Computed values

Q: What does LAK on r2SCAN geometries give for Be-doped InAlP2 (P-4m2, 1.4×10²¹ cm⁻³, 12.5% of Al sites substituted) (atomically ordered alloy, neutral dopants on a regular lattice, r2SCAN cell of the dopant-free crystal, SOC off) (remark: the same calculation in HSE06 missed its lab check)?
A: The optical effective mass along c (undoped host with as many holes in rigid bands) is 0.758 m_e and the optical effective mass perpendicular to c (undoped host with as many holes in rigid bands) is 0.720 m_e.

Q: What does LAK on r2SCAN geometries give for GaAlAs2:Zn (P-4m2, [Zn] = 6.8×10²⁰ cm⁻³, 6.25% of Al sites) (atomically ordered alloy, neutral dopants on a regular lattice, r2SCAN cell of the dopant-free crystal, SOC off) (remark: the same calculation in HSE06 missed its lab check)?
A: The optical effective mass along c (undoped host with as many holes in rigid bands) is 0.498 m_e and the optical effective mass perpendicular to c (undoped host with as many holes in rigid bands) is 0.499 m_e.

Task: estimate the TASK on r2SCAN geometries result for GaAlAs2:Si (P-4m2, [Si] = 3.4×10²⁰ cm⁻³, 3.12% of Al sites) (atomically ordered alloy, neutral dopants on a regular lattice, r2SCAN cell of the dopant-free crystal, SOC off) (remark: the same calculation in HSE06 missed its lab check).
Answer: optical effective mass along c (undoped host with as many electrons in rigid bands) 0.320 m_e and optical effective mass perpendicular to c (undoped host with as many electrons in rigid bands) 0.265 m_e

Task: estimate the r²SCAN result for Ta-substituted rutile GeO2 (P42/mnm) ([Ta] = 2.2×10²¹ cm⁻³, 6.25% of Ge sites) (neutral dopants on a regular lattice, r2SCAN cell of the dopant-free crystal, SOC off) (remark: the same calculation in HSE06 missed its lab check; dopant states pin the Fermi level, so the carrier count is an estimate).
Answer: optical effective mass along c (undoped host with as many electrons in rigid bands) 0.277 m_e and optical effective mass perpendicular to c (undoped host with as many electrons in rigid bands) 0.351 m_e

Q: What does TASK on r2SCAN geometries give for α-Ga2O3 (R-3c) with H on 1.04% of the O sites (6.5×10²⁰ cm⁻³) (periodic array of neutral dopants, at the undoped r2SCAN lattice, no spin-orbit coupling) (remark: the same calculation in HSE06 missed its lab check)?
A: The optical effective mass along c (undoped host with as many electrons in rigid bands) is 0.401 m_e and the optical effective mass perpendicular to c (undoped host with as many electrons in rigid bands) is 0.382 m_e.

Task: estimate the r²SCAN result for rhombohedral InGaZnO4 (R3m) with B substituting for 25% of the Zn (3.1×10²¹ dopants per cm³) (host crystal with unmixed Ga and Zn layers at its undoped r2SCAN lattice constants, regularly spaced neutral dopants on sites with mirror symmetry only, without spin-orbit effects) (remark: the same calculation in HSE06 missed its lab check; the host is distorted throughout the cell; another form is close in energy, and other methods may prefer it).
Answer: optical effective mass along c (undoped host with as many electrons in rigid bands) 1.01 m_e and optical effective mass perpendicular to c (undoped host with as many electrons in rigid bands) 0.561 m_e

Q: What does TASK on r2SCAN geometries give for Hf-doped α-Ga2O3 (R-3c) with 3.12% of the Ga sites substituted (1.3×10²¹ cm⁻³) (neutral dopants on a regular lattice, r2SCAN cell of the dopant-free crystal, SOC off) (remark: the same calculation in HSE06 missed its lab check)?
A: The optical effective mass along c (undoped host with as many electrons in rigid bands) is 0.465 m_e and the optical effective mass perpendicular to c (undoped host with as many electrons in rigid bands) is 0.438 m_e.

Q: What does HSE06 on r2SCAN+rVV10 geometries give for γ-InSe (R3m) with Cl on 3.12% of the Se sites (5.3×10²⁰ cm⁻³) (bulk layered crystal, periodic array of neutral dopants, site beside 3 In (in its layer's upper half, along z), at the undoped r2SCAN+rVV10 lattice, no spin-orbit coupling) (remark: this method missed its lab check)?
A: The optical effective mass along c (undoped host with as many electrons in rigid bands) is 0.320 m_e and the optical effective mass perpendicular to c (undoped host with as many electrons in rigid bands) is 0.336 m_e.

Task: estimate the TASK on r2SCAN geometries result for InAlP2:Mg (P-4m2, [Mg] = 3.4×10²⁰ cm⁻³, 3.12% of In sites) (atomically ordered alloy, neutral dopants on a regular lattice, r2SCAN cell of the dopant-free crystal, SOC off) (remark: the same calculation in HSE06 missed its lab check).
Answer: optical effective mass along c (undoped host with as many holes in rigid bands) 0.680 m_e and optical effective mass perpendicular to c (undoped host with as many holes in rigid bands) 0.540 m_e